* Mo3Ga(100)/AlF3(01-12) interface: r2SCAN+rVV10 with HSE06 band edges (remark: this method failed a lab check: a barrier's change between two metals on one substrate) electron barrier 1.88 eV, hole barrier 8.86 eV
* Fm-3m PaN(100) on F-43m BAs(110): r2SCAN+rVV10 shortest distance across 2.57 Å, interface dipole -2.51 eV